Computed values

Task: estimate the r²SCAN result for the Y-Ag-Al compound YAgAl2 (R-3m).
Answer: intraband plasma frequency 3.36 eV, RMS Fermi velocity 3.93 ×10⁵ m/s, product of electrical resistivity ρ and carrier mean free path λ 18.9 ×10⁻¹⁶ Ω m², plasma frequency along the direction where it is lowest 2.61 eV, maximum plasma frequency 3.68 eV and ρλ product along the best axis 16.3 ×10⁻¹⁶ Ω m²